Calculated properties

gas-phase dissociative electron attachment e⁻ + MoO2Cl(OEt) → MoOCl(OEt)⁻ + O / r²SCAN-D4//ωB97X-D3(BJ) (remark: not checked against measurements) / thermochemical threshold energy at 0 K: 5.30 eV
gas-phase dissociative ionization e⁻ + ZrCpF → ZrCp⁺ + F + 2 e⁻ / r²SCAN-D4//ωB97X-D3(BJ) (remark: not checked against measurements) / thermochemical threshold energy at 0 K: 12.36 eV
dipolar dissociation (DD) channel e⁻ + RhI(CO)3 → I⁻ + [Rh(CO)3]⁺ + e⁻ (gas phase) / CCSD(T)//ωB97X-D3(BJ) (remark: not checked against measurements) / thermochemical threshold energy at 0 K: 7.22 eV
gas-phase ion-pair formation e⁻ + Te(vinyl)Cl → TeCl⁻ + C2H3⁺ + e⁻ / r²SCAN-D4//ωB97X-D3(BJ) (remark: not checked against measurements) / thermochemical threshold energy at 0 K: 8.97 eV
the gas-phase dissociative ionization e⁻ + Ag(PH3) → Ag⁺ + PH3 + 2 e⁻ / B2GP-PLYP-D3(BJ)//ωB97X-D3(BJ) (remark: not checked against measurements) / thermochemical threshold energy at 0 K: 7.77 eV
gas-phase negative ion formation via e⁻ + GeH3 → GeH2 + H⁻ / PBE0-D3(BJ)//ωB97X-D3(BJ) (remark: not checked against measurements) / thermochemical threshold energy at 0 K: 1.87 eV
GaF(OH)⁺ formation from gas-phase GaF2(OH) (e⁻ + GaF2(OH) → GaF(OH)⁺ + F + 2e⁻) / ωB97M-V//ωB97X-D3(BJ) (remark: not checked against measurements) / thermochemical threshold energy at 0 K: 13.66 eV
gas-phase dissociative electron attachment e⁻ + Mo(NtBu)2Cl → Mo(NtBu)2 + Cl⁻ / ωB97M-V//ωB97X-D3(BJ) (remark: not checked against measurements; a ground state's spin is unsure) / thermochemical threshold energy at 0 K: 1.18 eV
gas-phase dissociative ionization e⁻ + MgCl(OEt) → Mg(OEt) + Cl⁺ + 2 e⁻ / ωB97M-V//ωB97X-D3(BJ) (remark: not checked against measurements) / thermochemical threshold energy at 0 K: 17.86 eV
the gas-phase ion-pair formation e⁻ + Hf(iPr)Cl3 → HfCl3⁻ + iPr⁺ + e⁻ / r²SCAN-D4//ωB97X-D3(BJ) (remark: not checked against measurements) / thermochemical threshold energy at 0 K: 9.13 eV
the gas-phase dissociative ionization e⁻ + SnF → Sn⁺ + F + 2 e⁻ / PBE0-D3(BJ)//ωB97X-D3(BJ) (remark: not checked against measurements) / thermochemical threshold energy at 0 K: 11.97 eV
dissociative electron ionisation of an isolated CoCl2(NH2) molecule giving neutral CoCl(NH2), Cl⁺ and 2 outgoing electrons / r²SCAN-D4//ωB97X-D3(BJ) (remark: not checked against measurements; an electronic state is unsure) / thermochemical threshold energy at 0 K: 15.89 eV